{"compound": "Sr₂PdPt", "space_group": "Fm3̄m, #225", "method": "DFT-r2SCAN", "interband ε2 (3 eV)": 7.3, "interband ε2 (5 eV)": 3.5}
{"compound": "La₂PtO₄", "space_group": "I4/mmm, #139", "method": "DFT-r2SCAN", "bulk modulus [GPa]": 142}
{"compound": "Ca₂SnO₄", "space_group": "P4₂/ncm, #138", "method": "DFT-r2SCAN", "energy above hull [meV/atom]": 74, "cohesive energy [eV/atom]": 5.34, "density [g/cm³]": 4.60, "formation energy with spin-orbit coupling [eV/atom]": -2.654}
{"compound": "Cs2KAt3", "space_group": "P-3m1", "method": "r2SCAN+rVV10", "quadrupole coupling size (K) [MHz]": 0.677, "highest NQR line (K) [MHz]": 0.338}
{"compound": "HfZr₂C₃", "space_group": "P3̄m1, #164", "method": "DFT-r2SCAN", "interband ε2 (0.5 eV)": 30, "interband ε2 (0.75 eV)": 32, "interband ε2 (1 eV)": 25, "interband ε2 (1.25 eV)": 20, "interband ε2 (1.5 eV)": 17, "interband ε2 (2 eV)": 15}
{"compound": "C15H18N2O5", "space_group": "P-1", "method": "r2SCAN+rVV10 shifted to the HSE06 gap", "refractive index at long wavelengths": 1.86, "electronic permittivity": 3.45, "refractive index at 589 nm": 1.98, "birefringence at long wavelengths": 0.616, "birefringence at 589 nm": 0.824, "onset of direct absorption at 1 per μm [eV]": 3.41}
{"compound": "Fr₂DyAgF₆", "space_group": "Fm3̄m, #225", "method": "r2SCAN shifted to the HSE06 gap", "remark": "4f levels left out", "refractive index at long wavelengths": 1.58, "electronic permittivity": 2.49, "refractive index at 589 nm": 1.59, "Abbe number": 77, "onset of direct absorption at 1 per μm [eV]": 6.31, "calculated onset above band gap [eV]": 1.21}
{"compound": "C₁₄H₂₆N₂O₈", "space_group": "C2, #5", "method": "DFT-HSE06", "calculated band gap [eV]": 4.5}
{"compound": "Ag₂VF₆", "space_group": "P2₁/c, #14", "method": "DFT-HSE06", "calculated band gap [eV]": 3.1}
{"compound": "YAu₄In₃", "space_group": "R3̄m, #166", "method": "DFT-r2SCAN", "reflectance (450 nm) [%]": 68, "reflectance (550 nm) [%]": 67, "reflectance (633 nm) [%]": 67, "reflectance (650 nm) [%]": 67}
{"compound": "Li₂RhF₆", "space_group": "P4₂/mnm, #136", "method": "DFT-r2SCAN", "electron effective mass [electron masses]": 12.00}
{"compound": "BaSrAg₂Bi₂", "space_group": "P3̄m1, #164", "method": "r2SCAN+rVV10", "formation energy [eV per atom]": -0.8}